Formula  Symmetry  System  Theory  Remark  Result
Sn₃S₅Te  P31m  -  HSE06+D3(BJ)  -  calculated smallest direct gap 1.902 eV
VTiNbSi₆  Fmm2  -  DFT (r2SCAN)  -  volume 13.8 Å³ per atom
As₂OSeS  P1  -  DFT (r2SCAN)  -  formation energy -0.49 eV per atom
TiV2Ga3  Cmmm  -2.4% uniaxial strain along [010]  DFT-PBEsol  -  lowest optical phonon at the zone centre (negative if imaginary) 167.7 cm⁻¹
PtAgCsF₆  P312  -  rev-vdW-DF2  -  formation energy -1.73 eV per atom
FeBa₂O₃  Immm  -  DFT-PBEsol  -  transverse speed of sound in a polycrystal 2.564 km/s; elastic Debye temperature 335.9 K
InTlCs₂I₄  P2/m  -  PET-OMat-S (machine-learned potential)  -  lowest optical phonon at the zone centre (negative if imaginary) 16.22 cm⁻¹
BAl2P2As  I-4m2  -  PET-OMAD-S (machine-learned potential)  without LO-TO splitting  highest zone-center phonon frequency 629 cm⁻¹